Calculations on Rh3H8 (Pm-3m) with time-dependent LDA yield an energy loss at the strongest EEL peak by time-dependent density functional theory of 24.5 eV.

With time-dependent LDA, we obtain for LaAu (Pnma) an energy loss at the strongest EEL peak by time-dependent density functional theory of 12.2 eV.